Calculated properties

- V5Ge3 (P63/mcm), +3% biaxial strain in the (0001) plane: GGA-PBEsol net spin moment 0.17 μB/atom